Calculated properties

the 180° domain wall parallel to (21-30) in ZnO (wurtzite, P6_3mc) (IDB* domain wall, kink-to-kink distance 2½ cells, elementary step carried by the kinks already present) was studied in r2SCAN+rVV10 (remark: this method missed its lab check), where its dilatation normal to the domain wall equals 8 pm.